DFT results

Compound & Case & Functional & Remark & Reverse activation barrier from the separately adsorbed products [eV] \\
\hline
WCl* → W* + Cl* on Si-terminated tetragonal WSi2(112) with 4.8 preadsorbed I atoms per nm² & 1.24 nm² cell & RPBE//rev-vdW-DF2 & the surface itself rearranges; the layer rearranges into a higher form than its reference, and a lower one may exist; the saddle has no imaginary mode on a rigid slab & 0.27 \\